Computed values

LDA gives CuPt-ordered In0.5Ga0.5P (No. 160) (+1% isotropic strain within the (10-10) plane) a calculated band gap of 0.4 eV. Experimentally, unstrained In0.5Ga0.5P (CuPt-ordered, R3m) has a band gap of 1.85 eV (298 K, ordered alloy, smallest gap observed). r²SCAN gives SrCaC2O6 (No. 148) an E_f of -2.5 eV/atom. HSE predicts that In2Al4AsP3Sb2 (No. 5) has a calculated E_g^dir of 1.223 eV. r2SCAN0 predicts that Sr2AgCuAs2 (P-6m2) has an average volume per atom of 24 Å^3/atom.